Computed values

MoSCl [P-1] | optB88-vdW | net magnetization: 0.00 μB/atom
Cu2GeSe3 [C2] | r²SCAN | net magnetization: 0.00 μB/atom
MgHfBi [P4/nmm] | GGA-PBE | net magnetization: 0.00 μB/atom
MgScO2Cl [P2/m] | r²SCAN+U | net magnetization: 0.00 μB/atom
anhydrous lithium hydroxide [P1] | r²SCAN | net magnetization: 0.00 μB/atom
K2TlInI4 [Fmmm] | r²SCAN | net magnetization: 0.00 μB/atom
Ca2Pt3O8 [R-3m] | HSE | net magnetization: 0.00 μB/atom
vacancy-ordered double perovskite rubidium hexachlorostannate(IV) | HSEsol | net magnetization: 0.00 μB/atom
KBa4Bi3O [I4/mcm] | GGA-PBE | net magnetization: 0.00 μB/atom
GdScB4 [P6/mmm] | r²SCAN | net magnetization: 1.23 μB/atom
CsPCl6 [R-3m] | r²SCAN | net magnetization: 0.00 μB/atom
RbScSnO4 [Pm] | HSE | net magnetization: 0.00 μB/atom
SrLa4As2Te [I4/mcm] | GGA-PBE | net magnetization: 0.17 μB/atom
Cs2HgO2 [I4/mmm] | r²SCAN+rVV10 | net magnetization: 0.00 μB/atom
potassium iron disulfide [I-42d] | GGA-PBE | net magnetization: 0.00 μB/atom
Cs2PbZnF6 [Fm-3m] | PBE0 | net magnetization: 0.00 μB/atom
Ti2V7O11 [P1] | r²SCAN+U | net magnetization: 0.15 μB/atom
spinel mercury chromite | GGA-PBE | net magnetization: 0.00 μB/atom
ZnMnGe2O6 [C2/c] | r²SCAN+U+rVV10 | net magnetization: 0.00 μB/atom
RbNdSe2 [R-3m] | r²SCAN+rVV10 (remark: 4f moments left out) | net magnetization: 0.00 μB/atom
Hf3Te2S2Br4 [C2/m] | r²SCAN+rVV10 | net magnetization: 0.00 μB/atom
LaPd6Al [I4/mmm] | r²SCAN | net magnetization: 0.00 μB/atom
lithium orthotitanate [I4_1/a] | r²SCAN | net magnetization: 0.00 μB/atom
KSmS2 [R-3m] | GGA-PBE (remark: 4f moments left out) | net magnetization: 0.00 μB/atom